Computed values

monoclinic Ni7Ta2 (space group C2/m, No. 12)
functional: LDA
optical reflectivity at a wavelength of 589 nm: 59.48 %
real refractive index (589 nm): 3.461
optical constant k at λ = 589 nm: 3.777
real refractive index (193 nm): 1.014
optical constant k at λ = 193 nm: 2.203

BiAs3Se6 (space group P21/m), +1.5% biaxial strain in the (001) plane, other dimensions held
functional: r²SCAN
conduction-band effective mass: 0.24 m0

monoclinic C3H5AuClN (space group P21/m, No. 11), pressure: 1 GPa
functional: rVV10
lowest optical phonon frequency at Γ (imaginary shown as negative): 35.12 cm⁻¹

CuSbF6 (space group R-3)
functional: LDA+U
remark: doubtful: it includes the strain energy of another functional's geometry
relative total energy (P3m1 phase taken as zero): -111.6 meV per atom